At the r²SCAN+rVV10//rev-vdW-DF2 level, Ta(HN(CH3)2)(N(CH3)2)4(NH2) adsorbed on N-terminated ε-TaN(10-11) (remark: the same calculation in rev-vdW-DF2 missed its lab check) shows a formation energy taking Ta(s), CH₄(g), NH₃(g) and H₂(g) as the reference states of 6.06 eV.
At the HSE06 (relaxed in HSE06) level, substitutional F on the O site in amorphous Ga-Zn-O (Ga:Zn = 5:1) (O site with O–Ga bonds of 1.79, 1.88 and 1.91 Å before defect formation, ε_F at the CBM, μ = ½E(F₂) and ½E(O₂)) (remark: a learned potential made the glass; not checked against measurements; one site in one model) shows a formation energy in charge state +1 of 1.03 eV and a formation energy in charge state -1 of -0.37 eV.
According to rev-vdW-DF2, IrCl adsorbed on Al/Ir-terminated IrAl(110) (remark: this method missed its lab check) has an E_form (ref. Ir(s), HCl(g), H₂(g)) of 0.13 eV.
According to RPBE//rev-vdW-DF2, CH3CH2CH2CH adsorbed on Ir(111) (remark: the same calculation in rev-vdW-DF2 missed its lab check) has an E_f (vs. CH₄(g), H₂(g)) of 3.53 eV.
According to optB88-vdW//rev-vdW-DF2, Ti(CH3)2Cp adsorbed on Si-terminated C49-TiSi2(021) (axes a < c < b) (remark: the same calculation in rev-vdW-DF2 missed its lab check) has an E_form (ref. Ti(s), CH₄(g), H₂(g)) of 4.81 eV.
According to r²SCAN+rVV10//rev-vdW-DF2, CCCO* on Ru(101̄5) (remark: the same calculation in rev-vdW-DF2 missed its lab check) has a formation energy E_f with respect to gaseous CH₄, H₂O and H₂ of 3.98 eV.
According to RPBE//rev-vdW-DF2, CH₂CH adsorbed on the mixed aluminum/nickel-terminated (110) face of NiAl already covered with 6.4 Al(CH₃) species per square nanometer (A = 0.94 nm²) (remark: the same calculation in rev-vdW-DF2 missed its lab check on clean surfaces; the layer rearranges into a higher form than its reference, and a lower one may exist) has an E_f (vs. CH₄(g), H₂(g)) of 4.20 eV and a ΔE_ads relative to the clean surface (positive = weaker adsorption) of 1.03 eV.
According to optB88-vdW//rev-vdW-DF2, adsorbed SiH₃SiH₂ on silicon-terminated MoSi₂(101̄1) (hexagonal polymorph) (remark: the same calculation in rev-vdW-DF2 missed its lab check; a bond is so stretched that an adsorbate may be little more than its pieces; some starts fell apart, so it may be short-lived) has an E_f (vs. SiH₄(g), H₂(g)) of -0.80 eV.
At the r²SCAN+rVV10//rev-vdW-DF2 level, Mo(NH)F₃(ads) on β-Mo₂N(001) (Mo/N-term.) (remark: the same calculation in rev-vdW-DF2 missed its lab check) shows a formation energy taking Mo(s), HF(g), NH₃(g) and H₂(g) as the reference states of -5.22 eV.
According to r²SCAN, interstitial H near the a-Al₂O₃/a-In₃GaZn₂O₈ interface (distance to interface 2 = 3.6 Å, in a-In₃GaZn₂O₈, CN(O) = 1 at q = +1, CN(In) = 1 and CN(Zn) = 1 at q = -1, E_F - E_VBM(a-In₃GaZn₂O₈) = 0, μ referenced to H₂ molecules) (remark: one site in one model; not checked against measurements) has a defect formation energy in charge state +1 of -2.11 eV and a defect formation energy in charge state -1 of 2.07 eV.
At the r²SCAN+rVV10//rev-vdW-DF2 level, CH₂CHCHC surface species on a NbSi₂(101̄2) slab with silicon termination (remark: the same calculation in rev-vdW-DF2 missed its lab check) shows an E_f (vs. CH₄(g), H₂(g)) of 4.23 eV.
At the RPBE//rev-vdW-DF2 level, chain-C6 adsorbed on Si-terminated IrSi(011) (axes b < a < c) (chain-C6: a chain of bare carbon atoms) (remark: the same calculation in rev-vdW-DF2 missed its lab check) shows an E_f (vs. CH₄(g), H₂(g)) of 13.31 eV.
At the rev-vdW-DF2 level, Co/Si-terminated CoSi(100) with adsorbed CH₃N(CH)CHCHNCH₃ (remark: this method missed its lab check) shows a formation energy E_f with respect to gaseous CH₄, NH₃ and H₂ of 4.82 eV.
According to DD-PBE0, self-trapped holes (a peroxide at charge +2) in amorphous InGaZnO4 (mean over sites at the top of the valence band, Fermi level at the conduction band minimum, against the perfect film) (remark: a learned potential made the glass; not checked against measurements, and a related check on crystals missed) has a formation energy in charge state +2 of 4.20 eV.
At the RPBE//rev-vdW-DF2 level, SiHF2 adsorbed on Si-terminated PtSi(011) (axes b < a < c) (remark: the same calculation in rev-vdW-DF2 missed its lab check) shows a formation energy E_f with respect to gaseous HF, SiH₄ and H₂ of -2.72 eV.
At the RPBE//rev-vdW-DF2 level, SiFN(CH3)2 adsorbed on Si-terminated NiSi2(111) (remark: the same calculation in rev-vdW-DF2 missed its lab check) shows a formation energy with respect to gaseous CH₄, NH₃, SiH₄, HF and H₂ of 1.05 eV.
At the RPBE//rev-vdW-DF2 level, Mo(C₂H₅)Br₃* on Mo(110) (remark: the same calculation in rev-vdW-DF2 missed its lab check; some starts fell apart, so it may be short-lived) shows a formation energy taking Mo(s), HBr(g), CH₄(g) and H₂(g) as the reference states of -2.10 eV.
According to RPBE//rev-vdW-DF2, SiH2OC(CH3)(CHC(CH3)(O)) adsorbed on Pt(111) (remark: the same calculation in rev-vdW-DF2 missed its lab check; some starts fell apart, so it may be short-lived) has a formation energy relative to CH₄(g), H₂O(g), SiH₄(g) and H₂(g) of 5.52 eV.
According to RPBE//rev-vdW-DF2, Al/Co-terminated CoAl(110) with adsorbed CH₂NC(CH₃)NCH (remark: the same calculation in rev-vdW-DF2 missed its lab check) has a formation energy E_f with respect to gaseous CH₄, NH₃ and H₂ of 6.31 eV.
According to rev-vdW-DF2, C2 surface species on a CoSi₂(111) slab with silicon termination (remark: this method missed its lab check) has an E_f (vs. CH₄(g), H₂(g)) of 4.11 eV.
At the HSE06 level, O at an interstitial site in amorphous In-Zn oxide (In:Zn = 1:3 at. ratio) (at a site where it rests at charge 0 as a peroxide ion, with O bonded to Zn at 1.98 Å, In at 2.18 Å, and O bonded to Zn at 1.94 Å, Zn at 2.08 Å, In at 2.27 Å, Fermi level at the conduction band minimum, against ½O2) (remark: a learned potential made the glass; not checked against measurements, and a related check on crystals missed; a single hole may be bound too weakly; one site in one model) shows a formation energy in charge state -1 of 0.61 eV.
At the HSE06 (relaxed in HSE06) level, substitutional N on the O site in amorphous In-Ga-O (In:Ga = 1:1) (site: O, original coordination: 2 Ga (1.84, 1.86 Å) + 1 In (2.08 Å), Fermi level: CBM, reference states: ½N₂ and ½O₂) (remark: a learned potential made the glass; not checked against measurements, and a related check on crystals missed; one site in one model) shows a formation energy in charge state +1 of 5.04 eV, a formation energy in charge state 0 of 4.62 eV and a formation energy in charge state -1 of 4.13 eV.
According to HSE06 (relaxed in HSE06), substitutional N at the O site in a-InGaZnO with In:Ga:Zn = 2:1:1 (relative to half a molecule each of N₂ and O₂, electron chemical potential at the CBM, O site with original nearest neighbours Zn at 1.92, 2.02 Å and In at 2.09, 2.15 Å) (remark: a learned potential made the glass; not checked against measurements, and a related check on crystals missed; one site in one model) has a formation energy in charge state +1 of 5.43 eV, a formation energy in charge state 0 of 4.80 eV and a formation energy in charge state -1 of 3.67 eV.
According to r²SCAN+rVV10//rev-vdW-DF2, CH₃C(C)(CH₃)NH₂* on Rh(111) (remark: the same calculation in rev-vdW-DF2 missed its lab check; the slab's lower magnetic state isn't used) has a formation energy E_f with respect to gaseous CH₄, NH₃ and H₂ of 2.34 eV.